DFT results

amorphous InGaZnO4, O atom (bonded to 1 In, 1 Ga and 2 Zn; 3.48 Å from the defect) at interstitial H (charge +1; as a hydroxyl; nearest metals Ga at 2.4 Å, In at 2.5 Å, In at 2.7 Å, In at 2.9 Å and In at 3.0 Å)
functional: HSE06 on r2SCAN geometries
remark: such values missed their lab check; a learned potential made the glass
¹⁷O quadrupole coupling C_Q (eQV_zz/h): 3.28 MHz